DFT results

* amorphous Zn50W20Si18Ge12 oxide: r²SCAN+rVV10 (remark: a learned potential made the glass) gravimetric density 5.072 g/cc, Young's modulus (Y) 64.8 GPa, mean cation coordination number 4.38, avg. bond length 1.863 Å, ΔE$_{form}$ -2.08 eV/atom
* melt-quenched amorphous B$_{0.59}$Si$_{0.41}$O$_{1.705}$: r²SCAN+rVV10 (remark: a learned potential made the glass) gravimetric density 1.997 g/cc, Young's modulus (Y) 31.4 GPa, mean cation coordination number 3.40, avg. bond length 1.487 Å, ΔE$_{form}$ -2.71 eV/atom
* a-Fe$_{0.66}$Nb$_{0.08}$B$_{0.26}$: DFT-r2SCAN (remark: a learned potential made the glass) gravimetric density 7.357 g/cc, mean coordination 11.9, avg. bond length 2.469 Å, ΔE$_{form}$ -0.0209 eV/atom
* melt-quenched amorphous Ge$_{0.23}$As$_{0.29}$Te$_{0.09}$Se$_{0.39}$: r²SCAN+rVV10 (remark: a learned potential made the glass) gravimetric density 4.572 g/cc, Young's modulus (Y) 20.8 GPa, mean coordination 2.75, avg. bond length 2.459 Å, ΔE$_{form}$ -0.0603 eV/atom